Calculated properties

Crystal & Symmetry & Method & Result \\
\hline
cubic Ca$_{8}$N$_{4}$Se & F$\bar{4}$3m & HSE06 & electronic dielectric constant 7.17; refractive index n 2.68; birefringence 0.000; reflectance R (hν < E$_{g}$) 0.208; α$_{e}$ 48.1 Å³ per formula unit \\
monoclinic InTaO$_{3}$ & C2/m & HSE06 & electronic dielectric constant 5.05; refractive index n 2.25; birefringence 0.198; reflectance R (hν < E$_{g}$) 0.148; α$_{e}$ 11.7 Å³ per formula unit \\
TlHoS2 & R-3m & r2SCAN and r2SCAN+rVV10 & electronic dielectric constant 6.69; ionic dielectric constant ε$_{ion}$ 15.2; refractive index n 2.59; birefringence 0.123; reflectance R (hν < E$_{g}$) 0.196; α$_{e}$ 15.9 Å³ per formula unit \\
monoclinic Ca$_{2}$SnVO$_{6}$ & P2$_{1}$/c & HSE06 & electronic dielectric constant 4.46; refractive index n 2.11; birefringence 0.051; reflectance R (hν < E$_{g}$) 0.128; α$_{e}$ 14.8 Å³ per formula unit \\
triclinic Gd$_{2}$Cu(SO$_{4}$)$_{2}$(TeO$_{3}$)$_{2}$ & P$\bar{1}$ & r2SCAN and HSE06 & electronic dielectric constant 3.32; ionic dielectric constant ε$_{ion}$ 6.06; refractive index n 1.82; birefringence 0.115; reflectance R (hν < E$_{g}$) 0.085; α$_{e}$ 29.8 Å³ per formula unit \\
monoclinic Cd$_{2}$Ge$_{2}$As$_{3}$P & C2 & HSE06 & electronic dielectric constant 11.7; refractive index n 3.42; birefringence 0.059; reflectance R (hν < E$_{g}$) 0.300; α$_{e}$ 36.1 Å³ per formula unit \\
VP2O6 & C2/c & HSE06 & electronic dielectric constant 2.78; refractive index n 1.67; birefringence 0.024; reflectance R (hν < E$_{g}$) 0.063; α$_{e}$ 9.35 Å³ per formula unit \\
orthorhombic Sr$_{3}$SbP & Pnma & r2SCAN and r2SCAN+rVV10 & electronic dielectric constant 7.11; ionic dielectric constant ε$_{ion}$ 10.2; refractive index n 2.67; birefringence 0.069; reflectance R (hν < E$_{g}$) 0.207; α$_{e}$ 28.9 Å³ per formula unit \\
GeSi3 & P-4m2 & HSE06 & electronic dielectric constant 11.7; refractive index n 3.43; birefringence 0.004; reflectance R (hν < E$_{g}$) 0.300; α$_{e}$ 15.5 Å³ per formula unit \\
In2Te2Se & Cc & HSE06 & electronic dielectric constant 7.70; refractive index n 2.77; birefringence 0.081; reflectance R (hν < E$_{g}$) 0.221; α$_{e}$ 28.0 Å³ per formula unit \\
hexagonal Ni$_{2}$Mo$_{3}$O$_{8}$ & P6$_{3}$mc & HSE06 & electronic dielectric constant 5.93; refractive index n 2.43; birefringence 0.462; reflectance R (hν < E$_{g}$) 0.174; α$_{e}$ 21.1 Å³ per formula unit \\
tetragonal Mg$_{15}$ZnO$_{16}$ & P4/mmm & r2SCAN & electronic dielectric constant 3.08; ionic dielectric constant ε$_{ion}$ 7.25; refractive index n 1.76; birefringence 0.000; reflectance R (hν < E$_{g}$) 0.075; α$_{e}$ 29.2 Å³ per formula unit \\